With r2SCAN+SOC, we obtain for SrCa2Au3 (space group P4/mmm) a volume of 25 Å³/atom.
Calculations on a neutral gold-site vacancy (site 2 of 6) in In₃AgAu₁₂ (space group Amm2) (supercell of 32 atoms) with vdW-DF3-opt2 yield a density of states within about 0.4 eV of the Fermi level of 0.316 states/eV per atom.
Calculations on a neutral selenium-site vacancy (site 3 of 8) in ordered Cd₀.₆₂₅Zn₀.₃₇₅Se (space group P3m1) (48-atom simulation cell, with respect to the elemental phases) with r2SCAN yield a formation energy of 3.3 eV.
With PBEsol, we obtain for the AgPd₂Mg₇(112̄0) surface (space group P3m1) (4.6 Å thick layer) (remark: doubtful) a density of states within about 0.2 eV of the Fermi level of 0.449 states/eV per atom.
With r2SCAN+D3(BJ)-ATM, we obtain for a nitrogen-on-silicon substitution in SrSi2-type BaSi₂ (dopant: N, 12.5%) a theoretical gap between filled and empty levels of 0.000 eV.
With HSE06, we obtain for the AlHg₂KS₄(001) surface (space group I222) (12.7 Å thick layer) a theoretical smallest direct gap of 2.963 eV.
Calculations on Zn2SnGeO6 (space group R3) with PBEsol yield a density of 6.670 g/cm³, a mean distance to the nearest neighbour of 1.946 Å, a lattice constant a of 5.154 Å, a lattice constant c of 13.57 Å, a mean distance from Sn to its 6 nearest neighbours of 2.075 Å and a mean distance from Ge to its 6 nearest neighbours of 1.924 Å.
Calculations on the ordered Hf₀.₇₅Zr₀.₂₅C(110) surface (space group P4/mmm) (4.6 Å thick layer) with HISS yield a work function of 3.1 eV.
Calculations on the ZnMn₂Zr₃(110) surface (space group P4/mmm) (4.5 Å thick layer) with r2SCAN yield a work function of 4.0 eV.
With HSE06, we obtain for V₂NbTaPbO₁₁ (space group R3m) a density of 5.125 g/cm³, a mean distance to the nearest neighbour of 1.791 Å, a lattice constant a of 5.555 Å, a lattice constant c of 27.60 Å, a mean distance from Ta to its 6 nearest neighbours of 1.965 Å and a mean distance from Nb to its 6 nearest neighbours of 1.990 Å.
With HSE06, we obtain for CdSiAsP (space group I2₁2₁2₁) a hole mass (harmonic mean over directions) of 0.246 m_e.
Calculations on AlInBr6 (space group C2) with r2SCAN+D3(BJ) yield an energy of mixing from InBr3 and AlBr3 in the C2/m structure of 7.210 meV/atom.
Calculations on a neutral boron interstitial in V₅B₂Ge (space group I4/mcm) (supercell of 32 atoms) with PBEsol yield a density of states within about 0.4 eV of the Fermi level of 0.436 states/eV per atom.
With PBEsol, we obtain for Ga₄Co₂Zr₃ (space group C2/m) a formation energy of -0.6 eV/atom.
With rev-vdW-DF2, we obtain for an antimony-on-tellurium substitution (9-fold site) in SnWS₂Te₂ (space group Cm) (sublattice concentration 1/12) a density of states within about 0.4 eV of the Fermi level of 0.391 states/eV per atom.
Calculations on the Cu₃AgTi₂(112̄0) surface (space group P3m1) (6.7 Å thick layer) with PBEsol yield a work function of 4.1 eV.
With HSE06, we obtain for substitutional indium in Cu (space group Fm3̄m) (sublattice concentration 1/27) a density of states within about 0.4 eV of the Fermi level of 0.207 states/eV per atom.
Calculations on NbTa₄Hf₃C₈ (space group P2/m) with rev-vdW-DF2 yield a density of states within about 0.4 eV of the Fermi level of 0.276 states/eV per atom.
Calculations on Ge substituting for N in Hf2N2Se (space group P63/mmc) (1 in 16) with HSE06 yield a lattice constant a of 3.676 Å, a lattice constant c of 13.20 Å, a mean distance from the doped site to its 4 nearest neighbours of 2.509 Å and a change in volume per atom of 3.599 %.
With HSE06, we obtain for a neutral arsenic-site vacancy in Ba₂As (space group Fm3̄m) (As-rich limit, 24-atom supercell) (remark: doubtful: it includes the strain energy of another functional's geometry) a formation energy of 3.9 eV.
With PBEsol, we obtain for a (110) thin film of Pt₈V (approx. thickness 12 Å, Ni instead of the outermost Pt) a mean distance to the nearest neighbour of 2.510 Å, a height between the outermost atoms of 9.019 Å and a distance from a replaced site to the nearest atom of the rest of the film of 2.359 Å.
With PBEsol, we obtain for an antimony-on-germanium substitution in Au₃LaGe (space group P1) (sublattice concentration 1/7) a density of states within about 0.4 eV of the Fermi level of 0.452 states/eV per atom.
With vdW-DF-cx, we obtain for the AlRh₂Mo(110) surface (space group P4/mmm) (6.0 Å thick layer) (remark: doubtful: it includes the strain energy of another functional's geometry) a surface energy of 2.9 J/m2.
With PBEsol, we obtain for a neutral Te vacancy (3-fold site) in CsMnTe2 (space group P-1) (32-atom cell, from the pure elements) a formation energy of 1.7 eV.
Calculations on Mg₄HgCdS₄Se₂ (space group Pm) with HSE06 (remark: doubtful: it includes the strain energy of another functional's geometry) yield an energy of mixing from HgMg2S2Se and CdMg2S2Se in the R3m structure of -0.003 meV/atom.
Calculations on Au₂MgBa (space group R3̄m) with MACE-MPA-0 (machine-learned potential) yield a formation energy of -0.7 eV/atom.
With optB88-vdW, we obtain for MnAlTe4 (space group P2/m) (remark: doubtful: it includes the strain energy of another functional's geometry) a formation energy of -0.3 eV/atom.
Calculations on Au₂TlKI₄ (space group I222) with PET-MAD-S 1.6 (machine-learned potential) yield a volume of 39 Å³/atom.
With PBEsol, we obtain for a neutral indium interstitial in In₃NiPt₂La₃ (space group P31m) (27-atom simulation cell, with respect to the elemental phases) a formation energy of 2.8 eV.
Calculations on an arsenic-on-oxygen substitution in cubic TiSrO₃ (sublattice concentration 1/24) with r2SCAN (remark: doubtful: the cell's symmetry or starting geometry may have kept it from a lower structure) yield a substitution energy of 9.6 eV.
With PBEsol+D3(BJ), we obtain for a sheet of SnSe2 (space group R-3m) (3 layers) an electron affinity of 5.3 eV. When SnSe2 (P-3m1) is measured, the electron affinity is 5.18 eV (n-type).
With SevenNet-0 (machine-learned potential), we obtain for Cu₃Hg₃AgPt (space group Pmmm) an elastic Debye temperature of 127.4 K.